Computed values

Crystal & Space group & Case & Theory & Computed energy band gap [eV] \\
\hline
cubic AlMoNiTa & F-43m & +1.5% uniaxial strain along [001] & HSE06 hybrid DFT & 0.00 \\
rhombohedral C3H12GaN & R3m & - & DFT-LDA & 5.27 \\
COTe & R3m & at 0.5 GPa & HSE06+D3 & 3.72 \\
SOCl2 & P21/c & - & rev-vdW-DF2 & 3.41 \\